{"formula": "HfO2", "case": "recoiling Hf atom, monoclinic baddeleyite structure, axes a < b < c, β = 99°, bonded to 7 O, 192-atom cell at 0 K, kicked about 3° off [100], 33° from pointing at a bonded neighbour, on a line that passes 1.1 Å from the O atom 1.7 Å ahead", "xc": "r2SCAN molecular dynamics", "remark": "this method missed its lab check in oxides; may be off, as a trajectory didn't conserve energy well; the damage lies in a narrow window, as a stronger kick left none; from the kinematics of one head-on collision with a free atom", "kinematic threshold energy Eth of incident H ions for any lasting lattice damage [eV]": 613, "kinematic threshold energy Eth of incident He ions for any lasting lattice damage [eV]": 160, "kinematic threshold energy Eth of incident B ions for any lasting lattice damage [eV]": 63.6, "kinematic threshold energy Eth of incident F ions for any lasting lattice damage [eV]": 39.4, "kinematic threshold energy Eth of incident Ar ions for any lasting lattice damage [eV]": 22.9, "kinematic threshold energy Eth of incident As ions for any lasting lattice damage [eV]": 16.4}